| Formula | Space group | Functional | Volume [Å³/atom] |
|---|---|---|---|
| Ta₃WB₃ | R3m | MACE-MPA-0 (machine-learned potential) | 12.8 |